Calculated properties

* 4H-SiC (P6_3mc), substitutional Fe impurity at the Si site (FeSi), 4H polytype, charge +2, spin 1, on the hexagonal site of Si, about C3v symmetry, nucleus: C with 4 Si at 1.87 to 1.90 Å, 3.61 Å from the atom with the most spin, mean of 9 alike: HSE06 (remark: may be spin-contaminated) isotropic ¹³C hyperfine coupling a 0.63 MHz, axial ¹³C hyperfine coupling b (A∥ = a + 2b) 0.59 MHz, net spin on the atom (in its Voronoi cell) -0.001 electrons, net p spin on the atom (in its PAW sphere) -0.001 electrons